Formula  System  Theory  Remark  Result
hydroxylated (0001) slab of hexagonal La2O3 bearing 10.0 OH per square nanometer of surface  reaction O-H* + O-AlMe2* → (O)2AlMe* + CH4 (later ligand exchange; following O-H* + AlMe3 → O-AlMe2* + CH4; the grafted Al is bonded to one O and one OH of the surface), surface supercell of 1.20 nm²  HSE06-D3(BJ)//r2SCAN+rVV10  not checked against measurements; may be largely strain; other bonds change too  reaction energy (to the separated products) 0.18 eV; reaction energy (to the adsorbed products, before desorption) -0.08 eV; desorption energy of the gaseous product 0.26 eV
LaF3(0001) slab  ligand transfer F* + TiCl4 → Cl* + TiFCl3, which hands Cl to a top La atom (originally bonded to 9 F; already with 2 Cl in place of as many F), cell area 1.33 nm²  ωB97M-V//r2SCAN+rVV10  not checked against measurements  adsorption energy before reaction (negative if bound) -1.30 eV